compound	system	functional	remark	energy of substitution [eV]
Ga$_3$InSe$_4$	germanium substitutional on gallium (site 3 of 3) in a sheet, 1 in 12	r²SCAN+rVV10	doubtful	1.9